First-principles data

## one Ru adatom on the Cu(110) surface biaxially compressed by 3%
transition-state theory on r2SCAN+rVV10 results
remark: not checked against measurements; the adatom is metastable, as it's lower once it enters or rearranges the surface; the prefactor is assumed, and may be tenfold off
k_ex per path, adatom ↔ surface atom (T = 25 °C): 2.1e+08 s⁻¹
k_ex per path, adatom ↔ surface atom (T = 100 °C): 1.4e+09 s⁻¹
k_ex per path, adatom ↔ surface atom (T = 250 °C): 1.2e+10 s⁻¹
k_ex per path, adatom ↔ surface atom (T = 400 °C): 4.1e+10 s⁻¹